compound	space group	theory	result
Y2Ni3IrSi4	P-4m2	r2SCAN meta-GGA	yttrium 4d density of states at the Fermi energy per eV per yttrium atom 0.56; nickel 3d density of states at the Fermi energy per eV per nickel atom 0.40; iridium 5d density of states at the Fermi energy per eV per iridium atom 0.58; silicon 3p density of states at the Fermi energy per eV per silicon atom 0.26
H4NaO8PS	P21, no. 4	r²SCAN+rVV10	2p orbital population per O atom (occupied states) 5.0; occupied O 2p band center relative to the valence band maximum -2.91 eV